[PBE] trigonal Al4As5Ga2P (P3m1), point defect Be_{Al} (site 1 of 4), 25% Be (remark: doubtful): net spin magnetic moment per cell = 0.000 μB, largest single-site spin moment (m_max) = 0.000 μB
[r2SCAN] monoclinic AsB6P5 (Cm), point defect V_{P}^{0} (site 4 of 5), 36-atom cell: net spin magnetic moment per cell = 1.001 μB, largest single-site spin moment (m_max) = 0.193 μB
[PBE+U] trigonal F6FeLi3 (P-31m), point defect Ni_{Li} (site 2 of 2), 1 in 9 (remark: doubtful: the cell isn't fully relaxed): net spin magnetic moment per cell = 16 μB, largest single-site spin moment (m_max) = 4.273 μB
[PBE] tetragonal GeN8Si5 (I-4), point defect V_{Si}^{0} (site 1 of 2), 28-atom cell: net spin magnetic moment per cell = 4 μB, largest single-site spin moment (m_max) = 0.455 μB
[PBE] trigonal Cd8SSe4Te3 (P3m1), point defect Au_{Cd} (site 7 of 8), 12.5% Au (remark: doubtful): net spin magnetic moment per cell = 0.131 μB, largest single-site spin moment (m_max) = 0.039 μB
[LDA] tetragonal BrClCsTl (P4mm), point defect Cd_{Tl}, 1 in 8 (remark: doubtful): net spin magnetic moment per cell = 0.000 μB, largest single-site spin moment (m_max) = 0.000 μB
[PBEsol+U] trigonal MgO2Zn (P3m1), point defect P_{O} (next to 3 Mg and 1 Zn), 1 in 18: net spin magnetic moment per cell = 0.999 μB, largest single-site spin moment (m_max) = 0.318 μB
[PBE+D3(BJ)] α-Si3N4 (P31c), neutral N vacancy (site 2 of 4), 28-atom cell: net spin magnetic moment per cell = 0.999 μB, largest single-site spin moment (m_max) = 0.104 μB
[rVV10] W3MoS8 (P-6m2), Sb substituting for S (site 2 of 4), 1 in 24 (remark: doubtful): net spin magnetic moment per cell = 0.235 μB, largest single-site spin moment (m_max) = 0.029 μB
[PBEsol] monoclinic C8Si7Sn (Pm), point defect V_{Si}^{0} (site 4 of 7), 32-atom cell (remark: doubtful: the moment doesn't fit the electron count, so bands are partly filled on this k-mesh): net spin magnetic moment per cell = 0.986 μB, largest single-site spin moment (m_max) = 0.213 μB
[r2SCAN+rVV10] trigonal As3Ga4Sb (P3m1), point defect V_{Ga}^{0} (site 4 of 4), 32-atom cell (remark: doubtful): net spin magnetic moment per cell = 0.038 μB, largest single-site spin moment (m_max) = 0.006 μB
[PBEsol+D3(BJ)] CuGaI4 (I-4), neutral Ga vacancy, 30-atom cell: net spin magnetic moment per cell = 1 μB, largest single-site spin moment (m_max) = 0.203 μB
[LDA] tetragonal AlBIn2N4 (I-4), point defect Cd_{In} (site 2 of 2), 1 in 10 (remark: doubtful: the moment doesn't fit the electron count, so bands are partly filled on this k-mesh): net spin magnetic moment per cell = 0.587 μB, largest single-site spin moment (m_max) = 0.066 μB
[revPBE] tetragonal HfO8Zr3 (P-4m2), point defect V_{Zr}^{0} (site 1 of 2), 48-atom cell: net spin magnetic moment per cell = 4.001 μB, largest single-site spin moment (m_max) = 0.571 μB
[vdW-DF-cx] cubic O3SrTi, point defect V_{Ti}^{0}, 35-atom cell: net spin magnetic moment per cell = 3.998 μB, largest single-site spin moment (m_max) = 0.398 μB
[PBEsol] trigonal C6Si5Sn (P3m1), point defect V_{Si}^{0} (site 3 of 5), 48-atom cell (remark: doubtful): net spin magnetic moment per cell = 0.214 μB, largest single-site spin moment (m_max) = 0.080 μB